Calculated properties

When a Bi-on-In substitution in cubic In2O3 (in its lowest form at each charge) is calculated with hybrid DFT (HSE06) (remark: the supercell may bias an open shell's anisotropy; its two charges lie on unlike sites or axes; not checked against measurements), the CTL (+2/+1) referenced to the valence band edge, cell volume changed hydrostatically by -1.5% is 1.754 eV, the CTL (+2/+1) referenced to the valence band edge, cell volume changed hydrostatically by +1.5% is 1.691 eV, the Ev-referenced +2/+1 charge-state transition energy at -2% biaxial strain in the (001) plane, most favourable orientation is 1.724 eV, the Ev-referenced +2/+1 charge-state transition energy at +2% biaxial strain in the (001) plane, most favourable orientation is 1.642 eV, the CTL (+2/+1) from the valence band edge at -1% strain, [110] uniaxial loading, most favourable orientation is 1.734 eV and the CTL (+2/+1) from the valence band edge at +1% strain, [110] uniaxial loading, most favourable orientation is 1.724 eV. We ran rev-vdW-DF2//r2SCAN+rVV10 on the etch step ClF3(g) → Cl (on 3 Ir) + 3 F (each on 1 Ir) (ClF3 breaking its Cl-F bond) on clean Ir(111) surface (1.02 nm² cell) (remark: not checked against measurements) and found that its reaction energy from the separated reactants to the product is -6.45 eV.